First-principles data

With PBEsol on HSE06 geometries, we obtain for an interstitial Ir atom (Ir<sub>i</sub>) in α-alumina (space group R-3c, rhombohedral) (charge 0, spin 1/2, about C1 symmetry, nucleus: Ir with 5 O at 2.01 to 2.48 Å and 1 Al at 2.18 Å, part of the defect and with the most spin) (remark: transition-metal guests' couplings missed their lab check; this charge is never the stable one; the orbital term is left out, and may be large; the isotropic part lacks core polarization) an axial ¹⁹³Ir hyperfine coupling b (A∥ = a + 2b) of -24.7 MHz.